Computed values

Crystal; Space group; Case; Functional; Remark; ⁴³Ca hyperfine tensor eigenvalue of smallest absolute value [MHz]; ⁴³Ca hyperfine tensor eigenvalue of intermediate absolute value [MHz]; Largest-magnitude principal value of the ⁴³Ca hyperfine tensor [MHz]
beta-Ga2O3; C2/m; Ca on Ga's site next to Li on Ga's site, charge -2, spin 1/2, on the Ga site with 4 O at a mean 1.84 Å and the Ga site with 6 O at a mean 2.00 Å, about C1 symmetry, nucleus: Ca with 6 O at 2.15 to 2.36 Å, part of the defect, 2.28 Å from the atom with the most spin; HSE; the isotropic part lacks core polarization; 3.50; 3.74; 4.04